tetragonal NbH5 in I4/m was studied in r2SCAN+D3(BJ), where its formation energy per atom equals 0.6 eV per atom.
Within DFT-LDA, trigonal AlTiO3 in P3m1 is found to have a magnetization M of 0.2 μ_B/atom.
Fe3CoPt2 in P3m1 was studied in BLYP (remark: doubtful: it includes the strain energy of another functional's geometry), where its formation energy per atom equals 0.1 eV per atom.
Within DFT (PBE), tetragonal Mg2CrMoO8 in I-4m2 (remark: doubtful) is found to have a conduction-band effective mass of 4.06 m_e.
Within DFT (PBE), monoclinic Ga4B3P7 in Cm is found to have a minimum first-shell distance around Ga of 2.287 Å and a longest Ga–neighbour distance in the first coordination sphere of 2.395 Å.
Within DFT (PBEsol), tetragonal PtPdSi in I-4m2 is found to have a mean atomic volume of 15 Å³ per atom.
Within SevenNet-l3i5 (machine-learned potential), AuScF4 in R-3m is found to have a mean atomic volume of 14 Å³ per atom.
Within RPBE+D3, SnSiO4 in P21 (at 4.5 GPa) (remark: doubtful) is found to have a m_h* (harmonic average over directions) of 6.848 m_e.
Within GFN1-xTB (tight binding), orthorhombic Si2CN4 in Aea2 (+3.6% equibiaxial strain in (001)) is found to have a calculated E_g of 3.6 eV.
Within revPBE, cubic LiIn in Pm-3m is found to have a formation energy per atom of -0.3 eV per atom.
3R-MoS2 in R3m (-0.5% biaxial strain in the (0001) plane) was studied in GW (G0W0@PBEsol), where its calculated E_g equals 1.1 eV.
rhombohedral Pb2SeTe in R-3m (1 GPa) was studied in GFN1-xTB (tight binding), where its mean atomic volume equals 28 Å³ per atom.
orthorhombic BaSrTi2O6 in Amm2 (+3% uniaxial strain parallel to [010]) was studied in DFT (PBEsol), where its calculated E_g equals 1.8 eV. Measurements on Ba0.5Sr0.5TiO3 (alloy, Pm-3m) find an optical gap of 3.96 eV (film).
Within GFN1-xTB (tight binding), trigonal Ga3SbN4 in P3m1 is found to have a mean atomic volume of 14 Å³ per atom.
Within WC, tetragonal LiSb in P4/mmm is found to have a mean atomic volume of 21 Å³ per atom.
Within DFT (PBEsol), tetragonal KLaTi2O6 in P4/mmm (-1.2% equibiaxial strain in (001)) (remark: without LO-TO splitting) is found to have an ω_max(Γ) of 722 cm-1.